First-principles data

Pb$_{2}$HfZrO$_{6}$ (space group Cm) by HSE06 → computed least direct gap 3.71 eV, density 8.94 g/cm³, energy above competing phases 43 meV/atom
Rb$_{2}$AuBr (space group P4/mmm) by r²SCAN → computed band gap 1.90 eV
SrBC2I (space group P21) by r²SCAN → density 4.20 g/cm³, energy above competing phases 0 meV/atom, cohesive energy 5.69 eV/atom
NiFe2OF6 (space group Cc) by r2SCAN+U → volume 11.5 Å³/atom
rutile NiF2 (space group P42/mnm) by r2SCAN+U → density 4.80 g/cm³, energy above competing phases -665 meV/atom; vs expt.: density 4.7 g/cm³ (298 K)
EuInBS$_{4}$ (space group Ama2) by r2SCAN+U, with Eu²⁺ and U = 5 eV → position of the lowest empty 4f level by r2SCAN+U 10.8 eV, position of the highest filled 4f level by r2SCAN+U 0.5 eV
K$_{2}$Tl$_{2}$Al$_{3}$F$_{13}$ (space group P$\bar{1}$) by r2SCAN+rVV10 → shear modulus 19 GPa, Young's modulus 50 GPa
GdNiAl$_{4}$ (space group Cmcm) by r²SCAN → density 5.22 g/cm³, cohesive energy 4.41 eV/atom, states at Fermi level 0.34 per eV per atom
LiBO (space group Pnma) by GGA-PBE → volume 7.2 Å³/atom
Eu$_{2}$NiCuAs$_{2}$ (space group Imm2) by r²SCAN → bulk modulus 79 GPa
YCmBr$_{6}$ (space group R3) by r2SCAN+rVV10 → formation energy -2.07 eV/atom
MoReB$_{4}$ (space group P$\bar{6}$m2) by r²SCAN → computed band gap 0.00 eV
hexagonal CsCrCl$_{3}$ (space group P6$_{3}$/mmc) by GGA-PBE → net magnetic moment 0.00 μB/atom
Lu$_{2}$Hf$_{4}$O$_{11}$ (space group Cm) by r²SCAN → volume 11.9 Å³/atom
Mn$_{3}$PdN antiperovskite by r²SCAN → largest atomic moment 3.32 μB, magnetisation 0.00 T, size of the spin polarisation at Fermi level 0.0 %, lead of parallel spins over the best other order -104 meV per magnetic atom
Ba$_{3}$P$_{14}$ (space group P$\bar{3}$) by r2SCAN+rVV10 → formation energy -0.54 eV/atom
Fe$_{7}$Rh$_{2}$Pd$_{3}$ (space group P$\bar{4}$m2) by r²SCAN → largest atomic moment 3.53 μB, magnetisation 1.74 T, size of the spin polarisation at Fermi level 63 %, lead of parallel spins over the best other order 43 meV per magnetic atom
LaAl2Si2 (space group P-3m1) by r²SCAN → net magnetic moment 0.00 μB/atom
K$_{2}$CoPdF$_{6}$ (space group P4/m), transition: Néel by PBE+U linear response → Curie-Weiss temperature by linear response -385 K, magnon bandwidth by linear response 194 meV, magnon speed by linear response 32.5 km/s
Hf$_{2}$Zr$_{3}$N$_{6}$ (space group C2/m), compare: mixture by LDA against the same mixture → energy in LDA above the mixture of its competing phases 32 meV per atom
Al$_{3}$VO$_{6}$ (space group P$\bar{1}$) by r2SCAN+U → net magnetic moment 0.00 μB/atom
Hg$_{3}$O$_{2}$Cl$_{2}$ (space group I2$_{1}$3) by HSE06+D3 → computed least direct gap 2.25 eV, density 7.44 g/cm³, energy above competing phases 105 meV/atom; vs expt.: Hg3O2Cl2 (monoclinic, P21/c): density 8.53 g/cm³ (black form)
ordered Na$_{0.75}$Li$_{0.25}$ (space group Cmmm) by r²SCAN → volume 33.6 Å³/atom
Ta$_{2}$O$_{3}$Cl$_{3}$ (space group P4/mmm), start: HSE06 by derived from G₀W₀@HSE06 → widening of HSE06's gap by G0W0 1.16 eV